Computed values

According to optB88-vdW//rev-vdW-DF2, adsorbed CH3N(CH3)CH2CH2NCH2 on Co/Si-terminated CoSi2(110) (remark: the same calculation in rev-vdW-DF2 missed its lab check on binding energies) has a harmonic Gibbs free energy of adsorption at 10 Pa and 200 °C of -1.06 eV, a harmonic Gibbs free energy of adsorption at 10 Pa and 300 °C of -0.74 eV and a harmonic Gibbs free energy of adsorption at 10 Pa and 400 °C of -0.41 eV.
According to optB88-vdW//rev-vdW-DF2, the Si-terminated HfSi(210) slab with Si2H6 adsorbed (bulk axes b < c < a) (remark: the same calculation in rev-vdW-DF2 missed its lab check on binding energies; an adsorbate has partly split) has a harmonic Gibbs free energy of adsorption at 10 Pa and 200 °C of -0.57 eV, a harmonic Gibbs free energy of adsorption at 10 Pa and 300 °C of -0.30 eV and a harmonic Gibbs free energy of adsorption at 10 Pa and 400 °C of -0.03 eV.
According to optB88-vdW//rev-vdW-DF2, Ru(acac)3 adsorbed on Al/Ru-terminated RuAl(110) (acac: acetylacetonate) (remark: the same calculation in rev-vdW-DF2 missed its lab check on binding energies) has a harmonic Gibbs free energy of adsorption at 10 Pa and 200 °C of -2.26 eV, a harmonic Gibbs free energy of adsorption at 10 Pa and 300 °C of -1.88 eV and a harmonic Gibbs free energy of adsorption at 10 Pa and 400 °C of -1.50 eV.
According to r2SCAN+rVV10//rev-vdW-DF2, Ir(CH2CHCH2)(CO)3 on Ir(100) (remark: the same calculation in rev-vdW-DF2 missed its lab check on binding energies) has a harmonic Gibbs free energy of adsorption at 10 Pa and 200 °C of -4.22 eV, a harmonic Gibbs free energy of adsorption at 10 Pa and 300 °C of -3.90 eV and a harmonic Gibbs free energy of adsorption at 10 Pa and 400 °C of -3.58 eV.
At the rev-vdW-DF2 level, Al(CH3)3 adsorbed on Al-terminated NiAl(100) (remark: this method missed its lab check on binding energies; some starts fell apart, so it may be short-lived) shows a harmonic Gibbs free energy of adsorption at 10 Pa and 200 °C of -0.04 eV, a harmonic Gibbs free energy of adsorption at 10 Pa and 300 °C of 0.25 eV and a harmonic Gibbs free energy of adsorption at 10 Pa and 400 °C of 0.53 eV.
According to optB88-vdW//rev-vdW-DF2, adsorbed (CH3)3CNH2 on Hf/N-terminated HfN(100) (remark: the same calculation in rev-vdW-DF2 missed its lab check on binding energies) has a harmonic Gibbs free energy of adsorption at 10 Pa and 200 °C of -0.10 eV, a harmonic Gibbs free energy of adsorption at 10 Pa and 300 °C of 0.15 eV and a harmonic Gibbs free energy of adsorption at 10 Pa and 400 °C of 0.41 eV.
According to rev-vdW-DF2, Al(Me-amd)(C2H5)2 adsorbed on Al/Cu-terminated θ-CuAl2(101) (Me-amd: N,N'-dimethylacetamidinate) (remark: this method missed its lab check on binding energies) has a harmonic Gibbs free energy of adsorption at 10 Pa and 200 °C of 0.12 eV, a harmonic Gibbs free energy of adsorption at 10 Pa and 300 °C of 0.44 eV and a harmonic Gibbs free energy of adsorption at 10 Pa and 400 °C of 0.75 eV.
According to RPBE//rev-vdW-DF2, adsorbed SiI4 on Si/Ti-terminated Ti5Si3(0001) (remark: the same calculation in rev-vdW-DF2 missed its lab check on binding energies; the program warned about an electronic state; some starts fell apart, so it may be short-lived) has a harmonic Gibbs free energy of adsorption at 10 Pa and 200 °C of 0.44 eV, a harmonic Gibbs free energy of adsorption at 10 Pa and 300 °C of 0.70 eV and a harmonic Gibbs free energy of adsorption at 10 Pa and 400 °C of 0.95 eV.
According to rev-vdW-DF2, cyclo[CH2CH2CH2CH2CH2CH2CH2CH2] adsorbed on Rh(100) (remark: this method missed its lab check on binding energies) has a harmonic Gibbs free energy of adsorption at 10 Pa and 200 °C of 0.30 eV, a harmonic Gibbs free energy of adsorption at 10 Pa and 300 °C of 0.55 eV and a harmonic Gibbs free energy of adsorption at 10 Pa and 400 °C of 0.80 eV.
According to r2SCAN+rVV10//rev-vdW-DF2, Al(CH3CH(CH2)CH3)2(acac) adsorbed on Al/Cu-terminated η2-CuAl(001) (axes b < c < a) (acac: acetylacetonate) (remark: the same calculation in rev-vdW-DF2 missed its lab check on binding energies) has a harmonic Gibbs free energy of adsorption at 10 Pa and 200 °C of -0.95 eV, a harmonic Gibbs free energy of adsorption at 10 Pa and 300 °C of -0.61 eV and a harmonic Gibbs free energy of adsorption at 10 Pa and 400 °C of -0.27 eV.
At the optB88-vdW//rev-vdW-DF2 level, SiH3CH3 adsorbed on Si-terminated Mo5Si3(110) (remark: the same calculation in rev-vdW-DF2 missed its lab check on binding energies; some starts fell apart, so it may be short-lived) shows a harmonic Gibbs free energy of adsorption at 10 Pa and 200 °C of 0.06 eV, a harmonic Gibbs free energy of adsorption at 10 Pa and 300 °C of 0.31 eV and a harmonic Gibbs free energy of adsorption at 10 Pa and 400 °C of 0.56 eV.
At the r2SCAN+rVV10//rev-vdW-DF2 level, NH3 adsorbed on Al-terminated Ni2Al3(10-11) (remark: the same calculation in rev-vdW-DF2 missed its lab check on binding energies) shows a harmonic Gibbs free energy of adsorption at 10 Pa and 200 °C of -0.12 eV, a harmonic Gibbs free energy of adsorption at 10 Pa and 300 °C of 0.10 eV and a harmonic Gibbs free energy of adsorption at 10 Pa and 400 °C of 0.31 eV.
According to RPBE//rev-vdW-DF2, AlH2Cp adsorbed on Al-terminated D023-ZrAl3(110) (remark: the same calculation in rev-vdW-DF2 missed its lab check on binding energies) has a harmonic Gibbs free energy of adsorption at 10 Pa and 200 °C of -0.17 eV, a harmonic Gibbs free energy of adsorption at 10 Pa and 300 °C of 0.11 eV and a harmonic Gibbs free energy of adsorption at 10 Pa and 400 °C of 0.39 eV.
At the rev-vdW-DF2 level, RuCp2 adsorbed on Ru(0001) (remark: this method missed its lab check on binding energies) shows a harmonic Gibbs free energy of adsorption at 10 Pa and 200 °C of 0.05 eV.
According to r2SCAN+rVV10//rev-vdW-DF2, cyclo[CH2CH2CH2CH2CHCH] adsorbate on the Mo/Si-terminated (110) surface of the tetragonal polymorph of MoSi2 (remark: the same calculation in rev-vdW-DF2 missed its lab check on binding energies) has a harmonic Gibbs free energy of adsorption at 10 Pa and 200 °C of -0.18 eV, a harmonic Gibbs free energy of adsorption at 10 Pa and 300 °C of 0.11 eV and a harmonic Gibbs free energy of adsorption at 10 Pa and 400 °C of 0.40 eV.
At the rev-vdW-DF2 level, SiH(CH3)3 on Pt(111) (remark: this method missed its lab check on binding energies) shows a harmonic Gibbs free energy of adsorption at 10 Pa and 200 °C of 0.56 eV, a harmonic Gibbs free energy of adsorption at 10 Pa and 300 °C of 0.78 eV and a harmonic Gibbs free energy of adsorption at 10 Pa and 400 °C of 1.00 eV.
At the optB88-vdW//rev-vdW-DF2 level, Ni(iPr-dad)2 adsorbed on Ni/Si-terminated NiSi(010) (axes b < a < c) (iPr-dad: 1,4-diisopropyl-1,4-diazabutadiene) (remark: the same calculation in rev-vdW-DF2 missed its lab check on binding energies) shows a harmonic Gibbs free energy of adsorption at 10 Pa and 200 °C of -1.72 eV, a harmonic Gibbs free energy of adsorption at 10 Pa and 300 °C of -1.37 eV and a harmonic Gibbs free energy of adsorption at 10 Pa and 400 °C of -1.03 eV.
At the r2SCAN+rVV10//rev-vdW-DF2 level, adsorbed Al(C2H5)2Cl on Al/Co-terminated CoAl(110) (remark: the same calculation in rev-vdW-DF2 missed its lab check on binding energies; the slab's lower magnetic state isn't used) shows a harmonic Gibbs free energy of adsorption at 10 Pa and 300 °C of -0.38 eV and a harmonic Gibbs free energy of adsorption at 10 Pa and 400 °C of -0.11 eV.